Simulation summary

[r²SCAN+rVV10] α-cristobalite SiO₂(101) with an F coverage of 4.9 nm⁻², ligand transfer F* + GeCl4 → Cl* + GeFCl3, which hands Cl to a top Si atom (originally bonded to 3 O and 1 F), 1.63 nm² supercell: Cl-Si separation at the saddle point (bond formed in the reaction) = 2.20 Å, Ge-F separation at the saddle point (bond formed in the reaction) = 1.96 Å, r(Ge-Cl) at the TS, bond broken = 2.43 Å, r(F-Si) at the TS, bond broken = 1.96 Å, lower bound on the magnitude of the transition-state imaginary frequency = 100 cm⁻¹
[r²SCAN+rVV10] otherwise clean Si(001)-2×1, reaction SiHCl* → SiH* + Cl* (decomposition of an adsorbed fragment; the group's Cl moves to a surface Si atom that is two bonds from its site) bridging the two atoms of one dimer (Si and Si), 2.36 nm² cell: d(Cl–Si) at the TS (bond formed) = 2.26 Å, d(Si–Cl) at the TS (bond cleaved) = 2.49 Å, lower bound on the TS imaginary frequency = 107 cm⁻¹